Sn3TiS7Se [P3m1] by PET-OMat-S+D3(BJ) (machine-learned potential) -> K0 38 GPa
Ag3In3SnSb [Pm], +2.4% biaxial strain in the (010) plane by PET-OMAD-S (machine-learned potential) -> V/N 23.1 A^3/atom
In6PAs2Sb3 [Pm] by SCAN (remark: doubtful: it includes the strain energy of another functional's geometry) -> ΔHf -0.22 eV/atom
MoW3Se5Te3 [P3m1] by rev-vdW-DF2 -> CBM effective mass 0.48 mₑ
In2TeSe, nanosheet by HSE06@PBE (remark: doubtful) -> electron affinity 4.13 eV
dicobalt silicide (Co2Si) [P6_3/mmc], at 6 GPa by SCAN -> density of states within about 0.2 eV of the Fermi energy 0.682 states/eV per atom
GaAl5P6 [Cm] by rSCAN (remark: doubtful) -> CBM effective mass 0.35 mₑ
GeSiC [Imm2], +2% biaxial strain in the (001) plane by PET-OMat-S (machine-learned potential) -> strain-induced change in total energy 6.694 meV atom⁻¹, mean in-plane stress (negative in compression) 3.726 GPa
AlGaLi2O4 [C2/m] by PBEsol -> V/N 8.6 A^3/atom
BiLi5O [F-43m], at 4 GPa by PBE+D3(BJ) -> calculated energy band gap 0.52 eV
NbTiTa2O8 [Imm2] by PET-OMat-S (machine-learned potential) -> shear modulus (VRH average) 92.44 GPa, Hill-averaged Young's modulus 243.3 GPa
Bi2Sb2S3Se3 [R3m], at 1 GPa by PBE+D3(BJ) (remark: doubtful: the gap is so narrow that the bands may be inverted) -> CBM effective mass 0.18 mₑ
tetratantalum hafnium pentacarbide (HfTa4C5) [Immm] by r2SCAN -> V/N 11.4 A^3/atom
lanthanum oxide (La2O3) [P6/mmm], started as P-62m by PBEsol -> crystal density 4.843 g/cc, average nearest-neighbor distance ⟨dNN⟩ 2.439 Å, lattice parameter a 6.299 Å, cell length c 3.251 Å, minimum pair distance r_min around La sites 2.439 Å; vs lab value: La2O3 (P-3m1): density = 6.51 g/cm³ (approximate)
K2TaNbO6 [Fm-3m], at 5 GPa by HSE06@PBE -> calculated energy band gap 3.76 eV; vs lab value: KTa0.5Nb0.5O3 (alloy) at ambient pressure: band gap = 3.6 eV
1T-titanium diselenide, at 2 GPa by SevenNet-0 (machine-learned potential) -> relative enthalpy ΔH vs. the P42/nmc polymorph -216.7 meV atom⁻¹